| Crystal | Symmetry | Functional | Formation energy [eV per atom] |
|---|---|---|---|
| MgMo2Pt3 | P4/mmm | HSE | -0.47 |
| CaIr2Zr2 | #139 | PET-OMat-S (machine-learned potential) | -0.71 |